strontium yttrate (space group No. 141), Na incorporated on the Sr sublattice (NaSr), 1/4 substitution / DFT (r2SCAN) / total spin magnetic moment of the cell 1 μB / largest local magnetic moment (spin contribution) 0.112 μB
LaCrP<sub>2</sub>O<sub>8</sub> (space group No. 147), neutral vacancy on the P sublattice (VP), 36-atom host supercell / DFT (r2SCAN) / total spin magnetic moment of the cell 4 μB / largest local magnetic moment (spin contribution) 1.255 μB
Tl2MnCl2Br4 (space group I4/mmm), neutral Cl interstitial, 36-atom cell / TASK (remark: doubtful) / total spin magnetic moment of the cell 13 μB
Ga<sub>6</sub>Al<sub>2</sub>N<sub>5</sub>P<sub>3</sub> (space group No. 6), C incorporated on the P sublattice (CP) (site 1 of 3), 1/6 substitution / PBEsol+D3 (remark: doubtful) / total spin magnetic moment of the cell 0.047 μB / largest local magnetic moment (spin contribution) 0.011 μB
Cd<sub>3</sub>Zn<sub>5</sub>Se<sub>8</sub> (space group No. 25), neutral vacancy on the Zn sublattice (VZn) (site 5 of 5), 32-atom host supercell / r²SCAN+D3(BJ) (remark: doubtful: the moment doesn't fit the electron count, so bands are partly filled on this k-mesh) / total spin magnetic moment of the cell 1.037 μB / largest local magnetic moment (spin contribution) 0.215 μB
β-YPS, Ag incorporated on the Y sublattice (AgY), Ag doping level: 25% / DFT (r2SCAN) / total spin magnetic moment of the cell 2 μB / largest local magnetic moment (spin contribution) 0.787 μB
metacinnabar (mercury(II) sulfide), Co incorporated on the Hg sublattice (CoHg), 1/16 substitution / DFT (PBEsol) / total spin magnetic moment of the cell 2.926 μB / largest local magnetic moment (spin contribution) 2.032 μB
Sr3CoPtO6 (space group R-3c), Ga substituting for Pt, 1 in 4 / DFT (r2SCAN) / total spin magnetic moment of the cell 13 μB / largest local magnetic moment (spin contribution) 2.725 μB
Mg3Cd2Zn2O7 (space group Cm), neutral Zn vacancy (site 1 of 2), 42-atom cell / DFT (r2SCAN) / total spin magnetic moment of the cell 2 μB / largest local magnetic moment (spin contribution) 0.476 μB
Sr<sub>3</sub>AlO<sub>4</sub>H (space group No. 140), N incorporated on the O sublattice (NO), 1/16 substitution / DFT (r2SCAN) / total spin magnetic moment of the cell 1 μB / largest local magnetic moment (spin contribution) 0.635 μB
Sb<sub>2</sub>SeTe<sub>2</sub>, neutral Te antisite on the Sb site (TeSb) (next to 2 Se and 4 Te) in a sheet, 20-atom host supercell / mTASK (remark: doubtful: the moment doesn't fit the electron count, so bands are partly filled on this k-mesh) / total spin magnetic moment of the cell 0.555 μB / largest local magnetic moment (spin contribution) 0.167 μB
perovskite cupric selenite (space group No. 62), Te incorporated on the Se sublattice (TeSe), Te doping level: 25% / mBJ / total spin magnetic moment of the cell 4 μB / largest local magnetic moment (spin contribution) 0.792 μB
CaGe<sub>2</sub>O<sub>5</sub> (space group No. 2), H incorporated on the O sublattice (HO) (site 1 of 5), 1/20 substitution / WC (remark: doubtful: the moment doesn't fit the electron count, so bands are partly filled on this k-mesh) / total spin magnetic moment of the cell 0.874 μB / largest local magnetic moment (spin contribution) 0.237 μB
InAl<sub>4</sub>N<sub>5</sub> (space group No. 44), neutral vacancy on the In sublattice (VIn), 50-atom host supercell / r²SCAN+D4 / total spin magnetic moment of the cell 3 μB / largest local magnetic moment (spin contribution) 0.621 μB
tetragonal barium metatitanate, Mg incorporated on the Ti sublattice (MgTi), Mg doping level: 12.5% / DFT (r2SCAN) / total spin magnetic moment of the cell 2 μB / largest local magnetic moment (spin contribution) 0.212 μB
NiAs-type baria, As incorporated on the O sublattice (AsO), 1/24 substitution / r²SCAN+rVV10 / total spin magnetic moment of the cell 1 μB / largest local magnetic moment (spin contribution) 0.578 μB
Cs<sub>2</sub>NbSBr<sub>5</sub> (space group No. 107), neutral Br antisite on the S site (BrS), 36-atom host supercell / optB86b-vdW / total spin magnetic moment of the cell 0.994 μB / largest local magnetic moment (spin contribution) 0.702 μB
Ru2Co5Ni3 (space group P3m1), Fe substituting for Co (next to 9 Co and 3 Ru), 20% Fe / OFR2 (remark: doubtful) / total spin magnetic moment of the cell 9.555 μB
SrTa<sub>4</sub>O<sub>11</sub> (space group No. 182), Zr incorporated on the Ta sublattice (ZrTa) (site 2 of 2), 1/8 substitution / PBEsol+SOC / total spin magnetic moment of the cell 1.005 μB / largest local magnetic moment (spin contribution) 0.351 μB / maximum magnitude of the site-projected orbital moment 0.002 μB
In<sub>4</sub>GaAl<sub>3</sub>N<sub>8</sub> (space group No. 8), neutral vacancy on the In sublattice (VIn) (site 4 of 4), 32-atom host supercell / TASK / total spin magnetic moment of the cell 3 μB / largest local magnetic moment (spin contribution) 0.615 μB
Ba<sub>3</sub>SrNb<sub>2</sub>O<sub>9</sub> (space group No. 164), Lu incorporated on the Ba sublattice (LuBa) (12-fold site), 1/9 substitution / hybrid DFT (HSE06) (remark: doubtful) / total spin magnetic moment of the cell 0.500 μB / largest local magnetic moment (spin contribution) 0.062 μB
lithium niobate-type magnesium titanium trioxide, Na incorporated on the Mg sublattice (NaMg), 1/8 substitution / TASK / total spin magnetic moment of the cell 1 μB / largest local magnetic moment (spin contribution) 0.127 μB
MgLa2SiO6 (space group R-3), Cu substituting for Mg, 1 in 7 / DFT (PBEsol) / total spin magnetic moment of the cell 1 μB / largest local magnetic moment (spin contribution) 0.639 μB
chalcopyrite silver indium disulfide (space group No. 122), Ir incorporated on the In sublattice (IrIn), 1/8 substitution / DFT (LDA) (remark: doubtful: the moment doesn't fit the electron count, so bands are partly filled on this k-mesh) / total spin magnetic moment of the cell 0.889 μB / largest local magnetic moment (spin contribution) 0.398 μB